Computed values

Compound  Symmetry  System  Functional  Remark  Result
bimolecular gas-phase exchange TiH2Cl2 + SiH4 → TiH3Cl + SiH3Cl  -  -  collision-limit rate theory on ωB97M-V//ωB97X-D3(BJ)  not checked against measurements; no saddle was found, and the real rate may be far lower; the pair may lose H2 instead; one step's saddle wasn't found in DFT  upper bound on log10(reaction probability per collision) at 100 °C (high-pressure limit) -15.7; upper bound on log10(reaction probability per collision) at 200 °C (high-pressure limit) -12.3; upper bound on log10(reaction probability per collision) at 300 °C (high-pressure limit) -10.1; upper bound on log10(reaction probability per collision) at 400 °C (high-pressure limit) -8.5
AlCl3I* → AlCl2I* + Cl* step on a θ-CuAl2(101) slab with mixed Al/Cu termination  -  -  harmonic transition-state theory on rev-vdW-DF2  this method missed its lab check on barriers  log10(kf/s⁻¹) at 200 °C 12.4; log10(kf/s⁻¹) at 300 °C 12.4; log10(kf/s⁻¹) at 400 °C 12.4; log10(k_rev/s⁻¹) at 300 °C, per site at unit coverages 7.6
hydroxylated m-ZrO2(001) slab with 7.5 bridge-bonded OH per nm² of surface  -  C atom (in C9H24N3Zr; bonded to 3 H and C; one of 3 alike) of the adsorbed product of the step O-H* + Zr(NEtMe)4 → O-Zr(NEtMe)3* + HNEtMe, adsorbed at a surface density of 0.93 × 10¹⁴ per cm²  HSE06 ΔSCF on r²SCAN+rVV10 geometries  not checked against measurements; the product may have lower forms  C 1s XPS binding-energy shift relative to C bonded to 3 H and C in gaseous tetrakis(ethylmethylamido)zirconium (TEMAZ) -0.44 eV
bare Cu2O(111)  -  Si atom (in SiH3; bonded to 3 H, and to O and 2 Cu of the surface) of reacted Si2H6 (split into SiH3 (on Cu and O) and SiH3 (on Cu)), coverage 0.81 per nm²  PBEsol ΔSCF on r²SCAN+rVV10 geometries  not checked against measurements; another termination may be more stable; the surface is metastable, as it has a lower form; includes a rearrangement of the slab; other products may be lower  chemical shift ΔEb of the silicon 2p3/2 binding energy relative to silicon bonded to 3 hydrogen atoms and to silicon in Si2H6 vapour -0.07 eV
a-In-Ga-O (cation ratio In:Ga = 2:1)  -  Ga atom (bonded to 5 O at 1.87 to 2.07 Å), quenched structure 4, no defects  r²SCAN with semicore states  such values missed their lab check; a learned potential made the glass  gallium-71 quadrupolar coupling C_Q 32.1 MHz
surface reaction H2O_ads → OH_ads + H_ads on HfN(100), Hf/N termination  -  -  optB88-vdW//rev-vdW-DF2  not checked against measurements  reaction energy with each species adsorbed separately -1.51 eV
the aqueous cleavage of the B-N bond of B(NH2)(OH)-NHB(NH2)2 (a cluster model of boron nitride) by H3PO4  -  3 further explicit waters, etchant at 1 mol/L, associative path  r²SCAN-D4/SMD//B3LYP-D4  this method missed its lab check  G_rel of the product complex (25 °C, reference: infinitely separated reactants) -65.0 kJ mol⁻¹
bixbyite In2O3  Ia-3  Ag on In's site, on the In site with 6 O neighbours at a mean 2.18 Å, net spin 0 μB at charge +2 and 1 μB at charge +1  r2SCAN  -  generalized coordinate change ΔQ, charge states +2/+1 1.77 amu^½ Å; largest atomic displacement between the +2 and +1 charge states 0.20 Å
surface reaction W(CH3)Br4* + H* ⟶ WBr4* + CH4* on the W(110) slab  -  -  harmonic transition-state theory on r²SCAN+rVV10//rev-vdW-DF2  the same calculation in rev-vdW-DF2 missed its lab check on barriers; the barrier may be far too high, as the path may not begin at the reactant's lowest pose; the path's real top is probably higher; only an estimate, as no saddle converged  lg(kf/s⁻¹) at 200 °C, site-normalised, unit coverages 4.8; lg(kf/s⁻¹) at 300 °C, site-normalised, unit coverages 6.4; lg(kf/s⁻¹) at 400 °C, site-normalised, unit coverages 7.4; log10(k_rev/s⁻¹) at 300 °C, per site at unit coverages 4.4
cassiterite (stannic oxide)  -  Cd_Sn, spin magnetic moments of 3 and 2 μB in charge states +1 and 0, respectively, metastable in charge state 0  DD-r²SCAN + one-dimensional multiphonon theory with HSE06 coupling  such values missed their lab check badly, and real capture can be far faster  hole capture cross-section σp at 300 K via direct multiphonon emission, defect charge q = 0 before capture 6.3e-17 cm²
ordered Hf0.5Zr0.5O2  Pc  Sr_Hf–Sr_Hf center, polar orthorhombic phase, Hf and Zr in alternate (001) planes, charge -1, spin 1/2, about C1 symmetry, nucleus: Zr with 7 O at 2.02 to 2.29 Å, 3.99 Å from the atom with the most spin  PBEsol on HSE06 geometries  this charge is never the stable one; the isotropic part is numerically unsure by about 3 MHz; the isotropic part lacks core polarization  isotropic hyperfine parameter a for zirconium-91 -13.9 MHz
V_P near the Al2O3/InP(001) interface with In termination  -  4.9 Å into the InP from interface 2, the lower cation-terminated (001) face of InP against Al2O3, at a site bonded to 4 In  HSE06  one site in one model; a metastable level; this method missed its lab check; includes rebonding  ET,vert(+2→+1) − EV(InP) 0.81 eV; lattice relaxation energy following the vertical +2 → +1 transition 0.69 eV; offset ΔQ of the potential energy minima in the configuration coordinate diagram, +2/+1 9.8 amu^½ Å
*CH3CH2I → *C2H5 + *I on Mo(110) predosed with bromine to 5.3 atoms nm⁻²  -  lateral cell area: 1.12 nm²  harmonic transition-state theory on r²SCAN+rVV10//rev-vdW-DF2  the same calculation in rev-vdW-DF2 missed its lab check on clean surfaces' barriers; the layer rearranges into a higher form than its reference, and a lower one may exist  log10(kf/s⁻¹) at 200 °C 7.4; log10(kf/s⁻¹) at 300 °C 8.3; log10(kf/s⁻¹) at 400 °C 9.0; log10(k_rev/s⁻¹) at 300 °C, per site at unit coverages -3.4
3C-SiC  F-43m  Al on Si's site next to B on Si's site, 3C polytype, charge -1, spin 1/2, about Cs symmetry  PBEsol on HSE06 geometries  -  sum of Al atomic spin populations 0.05 electrons; sum of B atomic spin populations 0.02 electrons; sum of C atomic spin populations 0.86 electrons; sum of Si atomic spin populations 0.07 electrons
amorphous In3GaZn2O8 with an amorphous HfO2 overlayer  -  Ga atom (bonded to 1 H at 1.69 Å and 3 O at 1.79 to 1.85 Å; bonded to the added H; 1.0 Å into the amorphous In3GaZn2O8 from the interface) at an O vacancy with added 2 H (charge +2; 0.4 Å into the amorphous In3GaZn2O8 from the interface) in a stack  HSE06 ΔSCF  atoms' shifts narrowly missed their lab check; one small model of the interface  ΔBE(Ga 2p) vs. the interior mean of defect-free amorphous In3GaZn2O8 0.96 eV
amorphous In-Ga-Zn oxide (In:Ga:Zn = 1:3:6)  -  O atom (bonded to 1 In, 1 Ga and 2 Zn; 2.34 Å from the defect) at an O vacancy holding one H (charge +1; as H on metal; the missing O was bonded to 1 Ga and 3 Zn; nearest metals Zn at 1.6 Å, Ga at 2.3 Å, Zn at 2.5 Å, Ga at 3.0 Å and Zn at 3.2 Å)  LAK on r²SCAN geometries  such values missed their lab check; a learned potential made the glass; the sign means little, as η is near 1  ¹⁷O quadrupole coupling C_Q (eQV_zz/h) -2.26 MHz
originally adsorbate-free (001) facet of anatase TiO2 after an uptake of 1.6 HBr per nm²  -  A = 1.28 nm² per surface cell  r²SCAN+rVV10  a rebuilt layer, which a real surface needn't reach; from a provisional projection; the starting surface has a lower form  pre-modification mean ICOHP of the back bonds to O that survive, at surface Ti that becomes bonded to 1 added Br -4.26 eV; avg. ICOHP (Ti–O back bonds, intact), after modification, surface Ti bound to 1 added Br -5.27 eV
aqueous In(OH)2(H2O)-AsH2 + OH⁻ reaction (In–As cleavage, InAs cluster model)  -  reactants plus 2 explicit H2O, etchant conc. 1 M, hydrolysis route  LC-ωPBE-D3(BJ)/SMD//B3LYP-D4  this method missed its lab check; includes the metal's uptake of water; the metal may hold too few waters  Gibbs free energy of association of the separated reactants into the reactant complex at 25 °C -42.5 kJ mol⁻¹; Gibbs energy of the intermediate relative to the separated reactants, with the bond broken and no new group other than water on the metal, 25 °C 56.1 kJ mol⁻¹; Gibbs free energy of the second transition state (H transfer) relative to the separated reactants at 25 °C 66.7 kJ mol⁻¹; G_rel of the product complex (25 °C, reference: infinitely separated reactants) -2.5 kJ mol⁻¹
bare Ni(111)  -  ordered monolayer of the phosphonic acid C6H7O3P (R-PO(OH)2 → RPO3* + H2, R = phenyl), 3.85 molecules per nm², 2 per cell  rev-vdW-DF2  -  number of adsorbate–surface bonds averaged over the molecules 4 per molecule; average O(molecule)–Ni(surface) bond distance 1.99 Å
missing O atom with N added, near the boundary of amorphous HfO2 on amorphous SiO2  -  d_int = 0.3 Å (in a-HfO2, from interface #1)  HSE06  one site in one model; this method missed its lab check  isotropic hyperfine coupling constant A_iso of the 14N nucleus with the most spin density, charge state 0 24.0 MHz
ScF3(100) surface at its five-coordinated site  -  ligand transfer F* + AlCl(CH3)2 → CH3* + AlFCl(CH3), which hands CH3 to a top Sc atom (originally bonded to 5 F; already with 1 CH3 in place of as many F), A = 1.62 nm² per surface cell  r²SCAN+rVV10  other bonds change too; the product has a lower form  change in zero-point energy from the separated reactants to the separated products -0.01 eV
OH-terminated α-cristobalite SiO2(101) with 4.9 single Si-OH groups per nm²  -  band of the Si-O stretch of O bonded to Si and Y (the higher in wavenumber of 2 such; one mode per cell) at the reacting site before the step Y-O-H* + HfCl4 → Y-O-HfCl3* + HCl (earlier: YCp3 binds at O-H and loses Cp as CpH, then H2O replaces the grafted group's Cp with OH, releasing CpH (twice)), A_cell = 1.6 nm²  PBEsol  such values missed their lab check in r2SCAN+rVV10; one OH had gained or lost an atom beforehand, which the equation doesn't show  harm. freq. 1060 cm^-1
dimerized Si(100) slab (2×1 reconstruction, one terminal H per dimer atom)  -  band of the bend of CH bonded to two C (the lower in wavenumber of 2 such; 2 modes per cell) at the reacting site after the step Si-H* + Ir(acac)3 → Si-Ir(acac)2* + Hacac, A_cell = 1.2 nm²  r²SCAN+rVV10  not checked against measurements; the product may have lower forms  infrared intensity per cell for polarization perpendicular to the surface 20 km/mol
monoclinic hafnium dioxide  -  La_Hf–Lu_Hf center, charge -1, spin 1/2, about C1 symmetry, nucleus: O with 3 Hf at 2.13 to 2.21 Å and 1 La at 2.43 Å, 4.45 Å from the atom with the most spin  DD-PBE0 on HSE06 geometries  this charge is never the stable one  isotropic part of the ¹⁷O hyperfine tensor -3.19 MHz; electron–nuclear dipolar coupling constant T for ¹⁷O (A∥ = A_iso + 2T) -2.11 MHz; nuclear quadrupole coupling constant of ¹⁷O 0.95 MHz; net spin within the atom's Voronoi cell 0.011 electrons
bare GaN(10-10)  -  Ga atom (in CH3Ga; bonded to C, and to 2 N and Ga of the surface) of reacted GaMe3 (split into CH3Ga (on Ga and N) and 2 × CH3 (on Ga)), coverage 1.01 per nm²  r²SCAN on r²SCAN+rVV10 geometries  other products may be lower  atoms-in-molecules (AIM) charge on Ga in the ground state 1.40 e; Q_Bader of Ga (final state, incl. core-hole charge) 1.62 e; change in adsorbate Bader electron population from the ground state to the core-hole state (overestimates electron transfer) 0.46
Co(0001) (clean surface)  -  Al atom (in C2H6Al; bonded to 2 C, and to 3 Co of the surface) of the adsorbed product of the step AlMe3 → AlMe2* + Me*, adsorbed at a surface density of 1.19 × 10¹⁴ per cm²  PBEsol ΔSCF on r²SCAN+rVV10 geometries  not checked against measurements; the product may have lower forms  core-level Al 2p3/2 binding-energy shift (relative to Al bonded to 3 C in gaseous AlMe3, after adding the adsorbate-free surface's work function) -1.99 eV
Al2O3(s)  R-3c  etch reaction 1/2 Al2O3(s) + 3 HCl(g) + 2 N2H4(g) → AlCl3(N2H4)2(g) + 1.5 H2O(g)  HSE06-D3(BJ)//r²SCAN+rVV10  only r2SCAN+rVV10 has a lab check's verdict  total reaction energy per atom removed -1.28 eV
atomic O adsorbed on Ir(211) precovered with 1.6 (MeCp) per nm²  -  lateral cell area: 1.82 nm²  r²SCAN+rVV10//rev-vdW-DF2  the same calculation in rev-vdW-DF2 missed its lab check on clean surfaces  reaction energy of formation from gaseous H2O and gaseous H2 -0.23 eV
amorphous In-Ga-Zn oxide (In:Ga:Zn = 1:2:1)  -  O atom (bonded to 1 In, 1 Ga and 1 Zn; to 1 In, 1 Ga and 2 Zn without the defect; 2.11 Å from the defect) at an O vacancy (charge +2; the missing O was bonded to 2 In, 1 Ga and 1 Zn; nearest metals Ga at 2.1 Å, In at 2.3 Å, Zn at 2.6 Å, In at 3.1 Å and Zn at 3.3 Å)  LAK on r²SCAN geometries  such values missed their lab check; a learned potential made the glass  ¹⁷O quadrupole coupling C_Q (eQV_zz/h) 3.84 MHz
zinc-blende GaP  F-43m  Ru on Ga's site, charge -1, spin 1, about C3v symmetry, nucleus: P with 4 Ga at 2.36 to 2.38 Å, 5.98 Å from the atom with the most spin, mean of 3 alike  HSE06  the ground state is unsure; the isotropic part lacks core polarization  eigenvalue of A(³¹P) closest to zero 11.4 MHz; intermediate-magnitude principal value of the ³¹P hyperfine tensor 11.5 MHz; ³¹P principal hyperfine coupling constant (largest in magnitude) 14.6 MHz
regular germanium-germanium bond near the interface of GeO2 with (001) germanium (structural model 2)  -  0.0 Å into the Ge from interface 1, total charge 0, reaction: Ge-Ge + HF → Ge-F + H-Ge  HSE06  one path at one site in one model; may include a change elsewhere in the stack; not checked against measurements  energy of the initial state with respect to the neutral site plus free HF -0.09 eV; ΔETS vs. neutral site + HF(g) 1.86 eV
amorphous In-Ga-Zn oxide (In:Ga:Zn = 2:3:1)  -  O atom (bonded to 1 In, 2 Ga and 1 Zn; 3.00 Å from the defect) at interstitial H (charge -1; as a hydroxyl; nearest metals Zn at 2.2 Å, In at 2.4 Å, In at 2.6 Å, In at 2.8 Å and Ga at 3.3 Å)  HSE06 on r²SCAN geometries  such values missed their lab check; a learned potential made the glass; metals trap two of the electrons, and in HSE06 such forms are almost never as stable as charge +1  ¹⁷O quadrupole coupling C_Q (eQV_zz/h) 6.77 MHz